| compound | space group | system | method | remark | result |
|---|---|---|---|---|---|
| wurtzite gallium(III) nitride | P63mc | defect pair of a P atom occupying a N lattice site and a Be atom occupying a Ga lattice site (PN–BeGa), charge +1, C1 symmetry, local vibrational mode: the 5th highest of 8, mostly of atoms other than the defect's Be, in a phonon gap | r2SCAN | - | fraction of the mode's kinetic energy on one N atom 1.73 Å from the defect Be atom 0.03 |
| baddeleyite-type hafnia | - | defect pair of a S atom occupying an O lattice site and a Ba atom occupying a Hf lattice site (SO–BaHf), charge +4, at a 3-fold site of O, C1 symmetry, local vibrational mode: the 2nd highest of 3, mainly a stretch of O-S | r2SCAN | - | fraction of the mode's kinetic energy on one O atom 1.54 Å from the defect S atom 0.59; fraction of the mode's kinetic energy localized on the defect's S atom 0.35 |
| 4H-silicon carbide | - | defect pair of an O interstitial defect and a P atom occupying a Si lattice site (O_i–P_Si), 4H polytype, charge -1, Cs symmetry, local vibrational mode: the 5th highest of 5, mostly of atoms other than the defect's O and P, in a phonon gap | r2SCAN | - | fraction of the mode's kinetic energy on a C atom 1.89 Å from the defect's P atom 0.55; fraction of the mode's kinetic energy localized on the defect's P atom 0.07; fraction of the mode's kinetic energy on a Si atom 1.78 Å from the defect's O atom 0.06; squared amplitude of the normalized mass-weighted eigenvector on a nearby C atom (larger value of 2 such atoms) 0.03; normalised kinetic energy distribution (KED) weight of the C atom contributing less to the mode out of 2 nearby 0.02 |
| α-stannous oxide | P4/nmm | defect pair of a H interstitial defect and a vacant O site (H_i–Va_O), charge +1, Cs but nearly D2d symmetry, local vibrational mode: the highest of 3 | r2SCAN | the H fills the vacancy | fraction of the mode's kinetic energy localized on the defect's H atom 0.94; fraction of the mode's kinetic energy on one O atom 2.61 Å from the defect H atom 0.02; fraction of the mode's kinetic energy on one O atom 2.62 Å from the defect H atom 0.02; polar angle θ of the displacement relative to c (defect H) 87 ° |